ordered Ge0.25Si0.75O2 in No. 154 was studied in an optimally tuned hybrid (PBE-based, with a spin-orbit correction), where its theoretical excess of the least direct gap over the band gap, by the optimally tuned hybrid equals 0.06 eV.
Within r²SCAN, ZrSiS in No. 129 is found to have a mean surface energy of the equilibrium shape of 0.75 J/m², a share of the equilibrium shape on its main form of face of 63 %, a flatness of the equilibrium shape of 3.69, an elongation of the equilibrium shape of 1, a sphericity of the equilibrium shape of 0.71 and a formation energy of a 5 nm particle of -1.222 eV per atom.
Within r2SCAN+rVV10, InTh5Te4 in No. 10 (without spin polarization) is found to have a density of 10.38 g/cm³, a cohesive energy of 5.46 eV/atom and a states at Fermi level of 0.62 per eV per atom.
Ni4RuBe4Te in No. 129 was studied in r²SCAN (remark: the magnetic order is undecided), where its largest atomic moment equals 0.36 μB, its magnetisation equals 0.01 T, its size of the spin polarisation at Fermi level equals 1 % and its lead of parallel spins over the best other order equals -1 meV per magnetic atom.